DFT results

Sn₄GeS₃Te₂ in R3m, rhombohedral (+1% biaxial strain in the (0001) plane) was studied in DFT-PBE, where its lattice parameter a equals 4.269 Å, its lattice constant c equals 52.00 Å, its ρ_calc equals 5.457 g/cm³, its ⟨d_NN⟩ equals 2.915 Å, its minimum distance from S to its nearest neighbors equals 2.750 Å and its longest center-to-vertex distance in the S coordination polyhedron equals 3.064 Å. Mg7PbSe6Te2 in Amm2 (+1.2% uniaxial strain along [001]) was studied in DFT-PBEsol, where its lattice parameter a equals 4.311 Å, its b equals 17.36 Å, its lattice constant c equals 12.52 Å, its ρ_calc equals 3.921 g/cm³, its ⟨d_NN⟩ equals 2.618 Å and its minimum distance from Se to its nearest neighbors equals 2.550 Å.